DFT results

formula	case	method	remark	0 K thermochemical limit for the reaction [eV]
gas-phase ion-pair formation e⁻ + iPrOH → CH3CHOH⁺ + CH3⁻ + e⁻	parent molecule: isopropanol	PBE0-D3(BJ)//ωB97X-D3(BJ)	not checked against measurements	10.34
gas-phase dissociative electron attachment e⁻ + tBuNHNH2 → (CH3)2CNHNH2⁻ (as loosely held pieces) + CH3	parent molecule: tert-butylhydrazine	ωB97M-V//ωB97X-D3(BJ)	not checked against measurements	1.96
gas-phase dissociative ionization e⁻ + SbMe2(NCO) → SbMe2 + NCO⁺ + 2 e⁻	-	B2GP-PLYP-D3(BJ)//ωB97X-D3(BJ)	not checked against measurements	15.35
gas-phase ion-pair formation e⁻ + GeN → Ge⁻ + N⁺ + e⁻	parent molecule: germanium mononitride	PBE0-D3(BJ)//ωB97X-D3(BJ)	not checked against measurements	16.82
gas-phase dissociative electron attachment e⁻ + GeH3Me → GeH3⁻ + CH3	-	PBE0-D3(BJ)//ωB97X-D3(BJ)	not checked against measurements	1.67
reaction WO2Br(g) + e⁻ → WO2⁺(g) + Br⁻(g) + e⁻	-	B2GP-PLYP-D3(BJ)//ωB97X-D3(BJ)	not checked against measurements	9.66
gas-phase negative ion formation via e⁻ + GaBrI → GaBr⁻ + I	-	CCSD(T)//ωB97X-D3(BJ)	not checked against measurements	0.54
gas-phase dissociative ionization e⁻ + SnMe3(dmp) → SnMe3⁺ + dmp + 2 e⁻	dmp: 3-dimethylaminopropyl	r²SCAN-D4//ωB97X-D3(BJ)	not checked against measurements	9.00
gas-phase dissociative ionization e⁻ + GeMe(OH) → GeMe⁺ + OH + 2 e⁻	-	PBE0-D3(BJ)//ωB97X-D3(BJ)	not checked against measurements	11.29
gas-phase dissociative ionization e⁻ + Al(hfac) → Al⁺ + hfac + 2 e⁻	hfac: hexafluoroacetylacetonato	r²SCAN-D4//ωB97X-D3(BJ)	not checked against measurements	11.34
reaction MoBr2(CO)4(g) + e⁻ → MoBr(CO)4⁺(g) + Br⁻(g) + e⁻	-	PBE0-D3(BJ)//ωB97X-D3(BJ)	not checked against measurements; a ground state's spin is unsure	7.24
gas-phase dissociative electron attachment e⁻ + SiCl(OMe)3 → Si(OMe)3 + Cl⁻	-	ωB97M-V//ωB97X-D3(BJ)	not checked against measurements	1.68
ZnCl + rearranged NSi2H6⁺ + 2e⁻ channel in the electron ionization of gas-phase ZnCl(NSi2H6)	-	PBE0-D3(BJ)//ωB97X-D3(BJ)	not checked against measurements	9.57
the gas-phase dissociative ionization e⁻ + SnClBr3 → SnClBr2⁺ + Br + 2 e⁻	-	PBE0-D3(BJ)//ωB97X-D3(BJ)	not checked against measurements	11.33
gas-phase DI process e⁻ + Ga(O2CH)2 → 2e⁻ + Ga(O2CH)⁺ + O2CH	-	B2GP-PLYP-D3(BJ)//ωB97X-D3(BJ)	not checked against measurements	11.81
dissociative (e,2e) reaction of gas-phase TiOCl leading to neutral TiCl and the O⁺ ion	-	B2GP-PLYP-D3(BJ)//ωB97X-D3(BJ)	not checked against measurements	20.80